Simulation summary

crystal  symmetry  system  method  remark  result
amorphous SiO₂ slab terminated with OH at an areal density of 4.1 nm⁻²  -  etch step (*O)3SiCl + HCl(g) + H2O(g) → (*O)2SiCl2 + *OH + H2O(g) (HCl breaking the Si-O back bond, with H2O as the proton's relay), at the Si atom initially coordinated to three O at 1.60, 1.62 and 1.64 Å and one Cl at 2.04 Å, breaking the 1.64 Å bond, 1.45 nm² supercell  HSE06-D3(BJ)//r²SCAN+rVV10 with a ωB97M-V cluster correction  not checked against measurements; one patch of a glass that a learned potential made; one site of one small amorphous model; the reference surface relaxed to a lower form; the surface is metastable, as it has a lower form  coadsorption energy E_coads of both reactant molecules (negative = bound) -0.94 eV; ΔE_rxn with reactants and products at infinite separation -0.84 eV; ΔE (separated reactants → adsorbed products) -1.58 eV; E_des of the gaseous product 0.74 eV
Y–Ti co-doped polar o-phase HfO₂ (Pca2_1) with Y on 6.25% and Ti on 3.12% of cation sites, compensated by vacancies on 1.56% of O sites  -  σ = 0, single SQS configuration, Hf₂₉Y₂TiO₆₃  r²SCAN+rVV10  not checked against measurements  unit-cell parameter a 5.231 Å; b-axis length 5.040 Å; c 5.069 Å
cyclo[C(C(C)(CH₂))CHCC(C)CHCH]* on Ru(101̄1)  -  -  rev-vdW-DF2  this method missed its lab check  energy of formation from CH₄(g) and H₂(g) 9.22 eV
pristine Cu(111)  -  surface Cu atom (bonded to 9 Cu, and to Al of the adsorbate; 0.1 Å below the adsorbate-free surface's top heavy atom) beside intact adsorbed AlF3, θ = 1.14 nm⁻²  r²SCAN+rVV10  -  shortest Cu–Cu bond length 2.46 Å; longest Cu–Cu bond 2.54 Å; Cu(surface)-Al(adsorbate) bond distance 2.52 Å
(110)-oriented Si with a HfO₂/SiO₂ stack on top  -  Si dangling bond (backed by three Si, a centre of the Pb family) near the interface, interface 1 (SiO₂ on the upper Si(110) face), 0.8 Å into the Si  DFT-r2SCAN  one site in one model; one charge is only metastable; the same calculation in HSE06 failed its lab check  trap energy ET − EV for the +1/0 transition, referenced to the Si valence band -0.04 eV
reduced-density amorphous InGaZnO₄ (ρ = 4.75 g cm⁻³)  -  O atom (neighbours Ga at 1.83 Å (which has 4 O), In at 2.14 Å (6 O), In at 2.14 Å (5 O)), pristine, quenched model 2, 1 eV broadening, energies calibrated against the measured ZnO peak  r²SCAN with half a core hole  such values missed their lab check; a learned potential made the glass  onset energy of the oxygen K-edge NEXAFS spectrum at the 0.25 Mb level 531.50 eV; O K-edge absorption centroid position in the 528–548 eV window 538.87 eV; O K-edge XAS peak position (1st of 3 peaks) 533.6 eV; energy of the 2nd of 3 peaks in the O K-edge XANES 539.3 eV; O K-edge XAS peak energy E_peak (3rd of 3) 543.0 eV
bare Rh(111)  -  surface Rh atom (bonded to 9 Rh, and to C of the adsorbate; level with the adsorbate-free surface's top heavy atom; one of 3 alike) beside reacted GaMe3 (split into CH3Ga (on Rh) and 2 × CH3 (on Rh)), coverage 1.01 per nm²  RPBE ΔSCF on r²SCAN+rVV10 geometries  its lab check passed, but had no case like this; other products may be lower  Rh 3d5/2 binding energy (referenced to the Fermi level, calibrated to one measured line) 306.96 eV; Rh 3d5/2 CLS relative to the substrate component -0.26 eV
initially bare AlN(10-10), after adsorbing 3.2 HBr per nm²  -  0.93 nm² cell  rev-vdW-DF2//r²SCAN+rVV10  -  E_vac(modified) − E_vac(unmodified), each relative to the potential deep in the slab 0.98 eV
beta-Si₃N₄  -  point defect Pd_Si, lowest-energy configuration for each charge state  DFT-r2SCAN  the spin is unsure; the supercell may bias an open shell's anisotropy; not checked against measurements  dΔE_f/dε for (001) in-plane biaxial strain (positive in tension), q = -1, εF = 0 at the VBM -273 meV/%; strain derivative of the defect formation energy for uniaxial stress along [100] (tensile strain positive), charge state -1, EF at the VBM, minimum over defect orientations -128 meV/%; upper limit over orientations of the formation energy vs. tensile strain slope, uniaxial stress along [100], charge -1, Fermi energy at the valence band edge -35 meV/%
a-HfO₂ slab with 6.7 surface OH per nm²  -  reaction CH3O3S* + H2O → MeSO3H + OH* at a full inhibitor layer of methanesulfonic acid (bound by MeSO3H + OH* → CH3SO3* + H2O; 4.2 per nm²), surface cell area 1.19 nm², p = 10 Pa  transition-state theory on HSE06-D3(BJ)//r²SCAN+rVV10  r2SCAN+rVV10 missed its lab check on layers' densities and losses; a higher saddle may lie on the way; an upper limit; one patch of a glass that a learned potential made; the loss may only thin the layer  common logarithm of the net per-site reaction rate in s⁻¹ at 150 °C, competition from other reactions ignored -19.8; common logarithm of the net per-site reaction rate in s⁻¹ at 250 °C, competition from other reactions ignored -15.8; common logarithm of the net per-site reaction rate in s⁻¹ at 350 °C, competition from other reactions ignored -13.1; common logarithm of the net per-site reaction rate in s⁻¹ at 450 °C, competition from other reactions ignored -11.1
surface reaction SiHI₂(ads) → SiHI(ads) + I(ads) on C49-TiSi₂(021) with Si termination (lattice parameters a < c < b)  -  -  harmonic transition-state theory on rev-vdW-DF2  this method missed its lab check on barriers; the surface itself rearranges; the saddle has no imaginary mode on a rigid slab  log10 of the forward rate constant in s⁻¹ at 200 °C 11.4; log10 of the forward rate constant in s⁻¹ at 300 °C 11.6; log10 of the forward rate constant in s⁻¹ at 400 °C 11.7
amorphous In-Ga oxide (In:Ga = 1:1)  -  O atom (neighbours Ga at 1.81 Å (which has 4 O), Ga at 1.83 Å (4 O), In at 2.19 Å (6 O); 1.63 Å from the defect) at an O vacancy (charge +2; the missing O was bonded to 1 In and 3 Ga; nearest metals In at 2.0 Å, Ga at 2.3 Å, Ga at 2.5 Å, Ga at 2.6 Å and Ga at 2.9 Å)  DFT-r2SCAN  such values missed their lab check; a learned potential made the glass  ¹⁷O NMR quadrupolar coupling parameter C_Q 4.30 MHz; ηQ 0.76
diamond cubic Si  Fd3̄m  V_Si-Al_Si associate, charge -2, spin 1/2, about C2h symmetry, nucleus: Si with 4 Si at 2.35 to 2.36 Å, 3.97 Å from the atom with the most spin, mean of 4 alike  DFT-HSE06  the isotropic part lacks core polarization  ²⁹Si isotropic hf coupling (Axx + Ayy + Azz)/3 -7.62 MHz; silicon-29 dipolar hyperfine coupling constant (A∥ − A_iso)/2 -2.06 MHz
ZrO₂ in space group Pca2₁ (No. 29)  -  film orientation (001), biaxial strain -2%, switching mode uniform, path via Pbcm with O through the cation planes  DFT-r2SCAN  the same calculation in r2SCAN+rVV10 missed its lab check; real films switch at far lower fields  intrinsic coercive field for forward switching, from the steepest slope of the energy path 14.4 MV/cm; intrinsic coercive field from the maximum slope of the switching path, backward 14.4 MV/cm
aqueous cleavage of the Ge-O bond of Ge(GeH3)3-OH (a cluster model of germanium) by F⁻  -  3 added explicit waters, c(etchant) = 1 mol/L, along the associative path  LC-ωPBE-D3(BJ)/SMD//B3LYP-D4  this method missed its lab check; the change with temperature is unreliable  log10 of the per-bond transition state theory rate in s⁻¹ at 80 °C in 1 M etchant -0.6
gas-phase dissociative electron attachment e⁻ + Sn(OMe)2 → Sn(OMe) + OCH3⁻  -  -  ωB97M-V//ωB97X-D3(BJ)  not checked against measurements  thermochemical threshold Eth(0 K) 2.01 eV
the gas-phase dissociative ionization e⁻ + InMe(SiH3) → InMe⁺ + SiH3 + 2 e⁻  -  -  r²SCAN-D4//ωB97X-D3(BJ)  not checked against measurements  thermochemical threshold Eth(0 K) 8.39 eV
bare Mo(110)  -  C atom (bonded to 3 H and Al) of intact adsorbed AlMe2(OiPr), coverage 0.89 per nm²  r²SCAN ΔSCF on r²SCAN+rVV10 geometries  not checked against measurements; at best metastable, as a reacted form is lower  ΔBE (C 1s, adsorbate-free surface WF added) vs. C bonded to 3 H and Al in the gas-phase DMAI monomer, AlMe2(OiPr) -1.44 eV; initial-state part of the C 1s shift (relative to C bonded to 3 H and Al in gaseous AlMe2(OiPr), after adding the adsorbate-free surface's work function) 0.57 eV; final-state (screening) part of the C 1s shift (relative to C bonded to 3 H and Al in gaseous AlMe2(OiPr), after adding the adsorbate-free surface's work function) -2.01 eV
attack by HF₂⁻(aq) on the SiON model cluster Si(OSiH₃)₃-NHSiH₃ with rupture of the Si–N bond  -  3 added explicit waters, c(etchant) = 1 mol/L, along the associative path  ωB97M-V/SMD//B3LYP-D4  this method missed its lab check  ΔE_elec of the reactant complex vs. separated reactants -37.7 kJ mol⁻¹; electronic energy ΔE of the first TS (formation of the silicon-fluorine bond) with the isolated reactants as zero -33.2 kJ mol⁻¹; electronic energy of the first intermediate (adduct) relative to the separated reactants -53.8 kJ mol⁻¹; electronic energy change from the isolated reactants to transition state 2 (hydrogen transfer) -35.8 kJ mol⁻¹; electronic energy change on forming the second intermediate (an adduct) from the isolated reactants -74.1 kJ mol⁻¹; electronic energy of the third saddle point (Si-N breaking) relative to the separated-reactant limit -45.9 kJ mol⁻¹
4H-SiC  -  point defect O_C, lowest-energy configuration for each charge state  DFT-r2SCAN  its two charges lie on unlike sites or axes; not checked against measurements  donor level (+/0) above Ev 1.95 eV; shift per unit pressure of the (+1/0) defect level measured from the valence band edge, ET − EV 9 meV/GPa; ∂(E_CBM − ε(+1/0))/∂P -7 meV/GPa
bare (010) surface of NiSi (space group Pnma, b < a and b < c)  -  O atom (in CO; bonded to C) of reacted Ni(CO)4 (split into C3NiO3 (on Ni and Si) and CO (on Ni)), θ = 0.89 nm⁻²  r²SCAN ΔSCF on r²SCAN+rVV10 geometries  not checked against measurements; the thin slab distorts; the surface is metastable, as it has a lower form; other products may be lower  O 1s binding energy shift relative to O bonded to C in gas-phase Ni(CO)₄ (work function of the adsorbate-free surface added) -2.79 eV; initial-state contribution to the oxygen 1s chemical shift from oxygen bonded to carbon in Ni(CO)₄ vapour, corrected by adding the adsorbate-free substrate's work function -0.11 eV; final-state contribution to the O 1s core-level shift relative to O bonded to C in gas-phase Ni(CO)₄, with the work function of the adsorbate-free surface added -2.68 eV
Si dangling bond with two Si back bonds and one O back bond near the Si(001)/HfO₂ interface after Cl addition  -  interface 1 (HfO₂ on the upper Si(001) face), 0.5 Å into the Si  DFT-HSE06  one site in one model; the site was built around H, so may be tight; a lower structure may be missing; the passivant also bonds to other atoms; not checked against measurements  defect passivation energy with chemical potentials set by Cl₂ molecules (Fermi energy at Si midgap, negative if exothermic) -2.50 eV; energy of the passivation reaction consuming HCl and liberating 1/2 H₂, for a Fermi level in the middle of the Si gap (negative values exothermic) -1.52 eV
the gas-phase reaction Mo(CO)5 + SiH3NHSiH3 → MoH(N(SiH3)2)(CO)5  -  second reactant: a molecular model of an imide bridge; surface modeled: silicon nitride  transition-state theory with Eckart tunneling on ωB97M-V//ωB97X-D3(BJ)  not checked against measurements  log₁₀[k∞(100 °C)/(cm³ molec⁻¹ s⁻¹)] -26.5; log₁₀[k∞(200 °C)/(cm³ molec⁻¹ s⁻¹)] -24.2; log₁₀[k∞(300 °C)/(cm³ molec⁻¹ s⁻¹)] -22.6; log₁₀[k∞(400 °C)/(cm³ molec⁻¹ s⁻¹)] -21.5
oxygen vacancy in Pt(111)/a-ZrO₂/Pt(111) stack  -  in a-ZrO₂, 5.9 Å from the outermost atomic plane of the electrode at interface 1, coordinated by 3 Zr, 9.9×10¹³ cm⁻²  DFT-r2SCAN  one site in one model; the defect moves or rebonds away from this site; includes another atom's leaving its site; only metastable here  charge state at the electrode Fermi level 2 e; Bader electron transfer from the defect to the electrode 0.73; d_min(Zr–Zr) across the vacancy 3.52 Å
gaseous HfCl(NH2)  -  name: amidochlorohafnium  binary-encounter-Bethe (BEB) theory on Hartree-Fock orbitals with an ωB97M-V threshold  not checked against measurements; Hartree-Fock's electronic state may differ from DFT's; the spin-orbit correction may lower a closed shell slightly too much  Maxwellian electron-impact ionization rate coefficient at Te = 2 eV 1.1e-15 m³/s; Maxwellian electron-impact ionization rate coefficient at Te = 3 eV 5.5e-15 m³/s; Maxwellian electron-impact ionization rate coefficient at Te = 5 eV 2.5e-14 m³/s; Maxwellian electron-impact ionization rate coefficient at Te = 10 eV 9.7e-14 m³/s
rutile TiO2 with 2 Al for Ti and 1 O vacancy in 16 formula units  -  lowest arrangement found, (110) film strained 50% of the way to the lattice of IrO2, space group Cm, the ideal rutile cell's axes a ≤ b, single domain at 0 K and fixed strain  DFT-PBEsol  the same calculation in r2SCAN+rVV10 missed its lab check; the rutile cell can't hold a distortion that may lower it; for one orientation of the dopants; the cell is polar, so this may be a frozen ferroelectric's response; undoped rutile TiO2 comes out much too soft  directionally averaged static relative permittivity εr 77.1; static εr perpendicular to the film surface 66.5; static εr (E ∥ a) 73.0; static dielectric constant along b 73.0; static permittivity εc 85.2
Si2N2O  Cmc21  vacancy of Si next to interstitial H, charge -2, spin 1/2, about C1 symmetry, nucleus: Si with 1 O at 1.62 Å and 3 N at 1.69 to 1.75 Å, 1.69 Å from the atom with the most spin  r²SCAN on HSE06 geometries  the isotropic part lacks core polarization  ²⁹Si isotropic hf coupling (Axx + Ayy + Azz)/3 35.5 MHz; silicon-29 dipolar hyperfine coupling constant (A∥ − A_iso)/2 -1.64 MHz
monolayer MoS2, with one top S in 16 missing  -  etch step F2(g) → F (on 1 S) + F (on 3 Mo) (F2 breaking its F-F bond), 1.40 nm² surface cell  r²SCAN+rVV10  charges from the smooth valence density  net Bader charge on the atoms originating from the gas, with the products adsorbed -1.33 e
NO adsorbed on bare RuAl(110)  -  coverage 1.00 per nm², intact  vdW-DF2  the same calculation in r2SCAN+rVV10 missed its lab check; at best metastable, as a reacted form is lower in r2SCAN+rVV10  adsorption energy (negative if bound) -2.36 eV
Co + Rh system (two neutral atoms in free space)  -  lowest electronic state found, classical scattering, repulsive part of the potential, vs. center-of-mass energy  scalar-relativistic r²SCAN  not checked against measurements  diffusion cross section at 100 eV 3.73 Å²; diffusion cross section at 300 eV 2.41 Å²; diffusion cross section at 1000 eV 1.37 Å²; diffusion cross section at 3000 eV 0.749 Å²
the gas-phase dissociative electron attachment e⁻ + CH2=CF → C2HF⁻ + H  -  parent molecule: 1-fluorovinyl radical  r²SCAN-D4//ωB97X-D3(BJ)  not checked against measurements  thermochemical threshold Eth(0 K) 2.47 eV
the gas-phase dissociative ionization e⁻ + SnH2(OMe2) → SnH(OMe2) + H⁺ + 2 e⁻  -  -  B2GP-PLYP-D3(BJ)//ωB97X-D3(BJ)  not checked against measurements  thermochemical threshold Eth(0 K) 16.24 eV